Formula & Space group & Case & Functional & Remark & Result \\
\hline
polar Pca2₁ phase of ZrO$_2$ with 6.25 cat.% Ca and compensating vacancies on 3.12% of O sites & - & zero stress, one Zr$_{30}$Ca$_2$O$_{62}$ special quasirandom structure (SQS) & HSE06 hybrid DFT & not checked against measurements; the polar phase is strongly distorted & calculated bandgap energy (counting any defect levels) 5.4 eV \\
wurtzite Al0.67Sc0.33N with C on 2.08% of the anion sites and O on 2.08% of the anion sites & - & stress-free, one quasi-random Al32Sc16CN46O cell & HSE06 hybrid DFT & this method missed its lab check & calculated bandgap energy (counting any defect levels) 3.8 eV \\
anatase-type TiO$_2$ containing 1 oxygen vacancy and 1 Ti-site Be for every 12 formula units & - & most stable configuration found, cell and ions fully relaxed, Cm symmetry & DFT-LDA & not checked against measurements & calculated bandgap energy 2.6 eV \\
Y-doped, O-deficient anatase TiO$_2$ (4 Y_Ti + 2 V_O in 8 f.u.) & - & lowest-energy configuration in the search, zero-stress geometry, symmetry C2/c & HSE06 on r2SCAN+rVV10 geometries & not checked against measurements; the anatase cell is probably only metastable; the anatase cell is partly reconstructed & calculated bandgap energy 5.7 eV \\
HfCdO$_3$ & R3c & - & HSE06 on r2SCAN+rVV10 geometries & - & calculated bandgap energy 4.1 eV \\
yttrium-doped wurtzite GaN (4.17% of cation sites) & - & zero stress, one Ga$_{46}$Y$_2$N$_{48}$ special quasirandom structure (SQS) & r2SCAN meta-GGA & the same calculation in HSE06 missed its lab check & calculated bandgap energy (counting any defect levels) 2.4 eV \\
Mg/Ta co-substituted Pca2₁ ZrO$_2$ (Mg on 3.12% of cation sites, Ta on 6.25% of cation sites) & - & zero stress, one Zr$_{29}$Ta$_2$MgO$_{64}$ special quasirandom structure (SQS) & HSE06 hybrid DFT & not checked against measurements & calculated bandgap energy (counting any defect levels) 5.3 eV \\
polar Pca2₁ phase of ZrO$_2$ with 3.12 cat.% Sr and compensating vacancies on 1.56% of O sites & - & (001) film, biaxial strain ε = -1%, one quasi-random cation arrangement in a Zr$_{31}$SrO$_{63}$ cell & DFT (PBEsol) & not checked against measurements & calculated bandgap energy (counting any defect levels) 3.5 eV \\
antipolar Pbca phase of Hf$_{0.5}$Zr$_{0.5}$O$_2$ with 6.25% cation-site Ga and 3.12% anion-site F substitution & - & zero stress, one Hf$_{15}$Zr$_{15}$Ga$_2$O$_{62}$F$_2$ special quasirandom structure (SQS) & DFT (PBEsol) & not checked against measurements & calculated bandgap energy (counting any defect levels) 3.8 eV \\
layered hexagonal (held flat) AlN with Ca on 12.5% of the cation sites and Hf on 12.5% of the cation sites & - & stress-free, one quasi-random Al36Ca6Hf6N48 cell & HSE06 on r2SCAN+rVV10 geometries & this method missed its lab check & calculated bandgap energy (counting any defect levels) 2.6 eV \\
monoclinic (P21/c) HfO2 with Al on 3.12% of the cation sites and Nb on 3.12% of the cation sites & - & stress-free, one quasi-random Hf30AlNbO64 cell & DFT-LDA & not checked against measurements & calculated bandgap energy (counting any defect levels) 3.0 eV \\
RP-phase Ba$_2$ZrO$_4$ & - & I4/mmm phase, (001) film, biaxial strain of -2% & HSE06 on r2SCAN+rVV10 geometries & not checked against measurements & calculated bandgap energy 4.8 eV \\
germanium-doped wurtzite Al$_{0.75}$Sc$_{0.25}$N (18.8% of the cation sites) with 6.25% compensating cation vacancies & - & zero stress, one Al$_{24}$Sc$_{12}$Ge$_9$N$_{48}$ special quasirandom structure (SQS) & HSE06 on r2SCAN+rVV10 geometries & this method missed its lab check & calculated bandgap energy (counting any defect levels) 3.6 eV \\
tetragonal Hf$_{0.75}$Zr$_{0.25}$O$_2$ in P42/nmc with non-compensating O vacancies at 1.56% of the O sites & - & zero stress, one Hf$_{24}$Zr$_8$O$_{63}$ special quasirandom structure (SQS) & DFT (PBEsol) & not checked against measurements & calculated bandgap energy (counting any defect levels) 1.3 eV \\
monoclinic (P21/c) ZrO2 with Al on 12.5% of the cation sites and compensating vacancies on 3.12% of the O sites, with the dopants filling adjacent cation planes in turn, normal to the polar phase's a axis & - & supercell of Zr$_{28}$Al$_4$O$_{62}$, σ$_{ij}$ = 0 for all components & r2SCAN meta-GGA & not checked against measurements & calculated bandgap energy (counting any defect levels) 4.1 eV \\
SrHfO$_3$ in the perovskite structure with 1 Sc and 1 F substituting for Hf and O, respectively, per 8 f.u. & - & most stable configuration found, fully relaxed cell, P1 symmetry & DD-PBE0 on r2SCAN+rVV10 geometries & not checked against measurements & calculated bandgap energy 6.4 eV \\